- Fe6Al2PN in C2/m: HSEsol theoretical band gap 0.00 eV
- Cd2Zn3S3Te2 in R3m, cell parameters taken from Mg2Zn3S3Te2: HSE06 theoretical band gap 1.37 eV
- RhPt6Ag3 in P3m1: HSE12 theoretical band gap 0.00 eV
- Mn3AuN in P-4m2: HSE06 theoretical band gap 0.00 eV